trigonal ordered Mg0.2Zn0.8Se (#156); HSE; theoretical E_g 2.51 eV
tetragonal LiBa2Sr (#99); r²SCAN; theoretical E_g 0.00 eV
orthorhombic Ba2SmInSe5 (#36); r2SCAN+rVV10 (remark: 4f levels left out); theoretical E_g 1.51 eV
MgCd3S4 (Pmn21); HSE; theoretical E_g 2.79 eV